Simulation summary

## adsorbate-free AlN(10-10), ordered monolayer of the thiol C2H6S (R-SH → RS* + H*, R = ethyl, H* on a surface anion), areal density 4.32 nm⁻², 2-molecule supercell
r2SCAN+rVV10 on rev-vdW-DF2 geometries results
remark: not checked against measurements
grafting energy per molecule from the vapour onto the ungrafted surface (favourable when negative): -3.24 eV

## unpassivated θ-TaN(0001), Ta-terminated, ordered monolayer of the thiol C18H38S (R-SH → RS* + ½ H2, R = octadecyl), areal density 5.38 nm⁻², 2-molecule supercell
r2SCAN+rVV10 on rev-vdW-DF2 geometries results
remark: not checked against measurements; the uncoated surface has a lower, rebuilt form
grafting energy per molecule from the vapour onto the ungrafted surface (favourable when negative): -4.39 eV

## bare rutile SnO2(110), ordered monolayer of the sulfonic acid C6H6O3S (R-SO3H → RSO3* + H*, R = phenyl, H* on a surface anion), areal density 3.11 nm⁻², 2-molecule supercell
r2SCAN+rVV10 on rev-vdW-DF2 geometries results
remark: not checked against measurements; sensitive to the slab's thickness
grafting energy per molecule from the vapour onto the ungrafted surface (favourable when negative): -3.29 eV

## adsorbate-free NiAl(110), ordered monolayer of the phosphonic acid C7H9O3P (R-PO(OH)2 → RPO3H* + ½ H2, R = benzyl), areal density 4.33 nm⁻², 2-molecule supercell
rev-vdW-DF2 results
remark: not checked against measurements
grafting energy per molecule from the vapour onto the ungrafted surface (favourable when negative): -2.64 eV
ΔE_rxn per unit area (vs uncoated surface + gas, negative if exothermic): -11.4 eV/nm²
bare-substrate work function: 4.90 eV

## pristine Pd(111), ordered monolayer of the amine C12H27N (R-NH2 → RNH2*, R = dodecyl), areal density 4.36 nm⁻², 2-molecule supercell
optB88-vdW on rev-vdW-DF2 geometries results
remark: not checked against measurements; r2SCAN+rVV10's magnetism here may be an artefact
grafting energy per molecule from the vapour onto the ungrafted surface (favourable when negative): -2.21 eV

## pristine Ag(111), ordered monolayer of the carboxylic acid C13H10O2 (R-COOH → RCOO* + ½ H2, R = biphenyl-4-yl), areal density 3.47 nm⁻², 1-molecule supercell
BEEF-vdW on rev-vdW-DF2 geometries results
remark: not checked against measurements
grafting energy per molecule from the vapour onto the ungrafted surface (favourable when negative): -0.47 eV
bare-substrate work function: 4.63 eV

## hydroxylated m-HfO2(-111) (terminal OH: 2.3 per nm², bridging OH: 2.3 per nm²), ordered monolayer of the silanetriol C18H40O3Si (O-H* + R-Si(OH)3 → O-Si(OH)2R* + H2O, R = octadecyl), areal density 2.29 nm⁻², 1-molecule supercell
rev-vdW-DF2 results
remark: not checked against measurements; the silanes aren't cross-linked; protons moved, so the layer isn't quite the equation's product; includes a rearrangement of the surface
grafting energy per molecule from the vapour onto the ungrafted surface (favourable when negative): -3.00 eV
ΔE_rxn per unit area (vs uncoated surface + gas, negative if exothermic): -6.9 eV/nm²

## pristine Ta(110), ordered monolayer of the amine C8H19N (R-NH2 → RNH2*, R = octyl), areal density 4.35 nm⁻², 1-molecule supercell
BEEF-vdW on rev-vdW-DF2 geometries results
remark: not checked against measurements
grafting energy per molecule from the vapour onto the ungrafted surface (favourable when negative): -1.30 eV
bare-substrate work function: 5.01 eV

## pristine Cu(100), ordered monolayer of the carboxylic acid C12H25NO2 (R-COOH → RCOO* + ½ H2, R = 11-aminoundecyl), areal density 5.26 nm⁻², 2-molecule supercell
optB88-vdW on rev-vdW-DF2 geometries results
remark: not checked against measurements
grafting energy per molecule from the vapour onto the ungrafted surface (favourable when negative): -2.44 eV

## pristine Pt(111), ordered monolayer of the phosphonic acid C12H27O3P (R-PO(OH)2 → RPO3* + H2, R = dodecyl), areal density 5 nm⁻², 1-molecule supercell
BEEF-vdW on rev-vdW-DF2 geometries results
remark: not checked against measurements
grafting energy per molecule from the vapour onto the ungrafted surface (favourable when negative): 0.23 eV
bare-substrate work function: 5.92 eV

## pristine Al(111), ordered monolayer of the carboxylic acid C13H10O2 (R-COOH → RCOO* + ½ H2, R = biphenyl-4-yl), areal density 3.63 nm⁻², 1-molecule supercell
rev-vdW-DF2 results
remark: not checked against measurements; a thicker slab binds a little more weakly
grafting energy per molecule from the vapour onto the ungrafted surface (favourable when negative): -2.40 eV
ΔE_rxn per unit area (vs uncoated surface + gas, negative if exothermic): -8.7 eV/nm²

## adsorbate-free MgO(100), ordered monolayer of the amine C10H6F17N (R-NH2 → RNH2*, R = 1H,1H,2H,2H-perfluorodecyl), areal density 3.79 nm⁻², 2-molecule supercell
rev-vdW-DF2 results
remark: not checked against measurements
grafting energy per molecule from the vapour onto the ungrafted surface (favourable when negative): -1.28 eV
ΔE_rxn per unit area (vs uncoated surface + gas, negative if exothermic): -4.8 eV/nm²